r²SCAN predicts that Se4V5 (I4/m) (at 8 GPa) has a lattice parameter a of 9.106 angstrom, a cell length c of 3.260 angstrom, a ρ_calc of 7.010 g/cm3, a mean NN distance of 2.434 angstrom, a minimum distance from Se to its nearest neighbors of 2.412 angstrom and a longest Se–neighbour distance in the first coordination sphere of 2.615 angstrom.

AK13 gives Au2SiSe3 (Cc) a direction-averaged hole mass mh (harmonic mean) of 0.737 m_0.

HSE06 gives BaF6Sn (Fm-3m) (+0.8% biaxial strain in the (111) plane) a V/N of 23.8 A^3/atom.

BLYP predicts that La2Pt3RhSn4 (P-4m2) (at 4 GPa) has a density of states within about 0.2 eV of the Fermi energy of 0.664 states/eV per atom.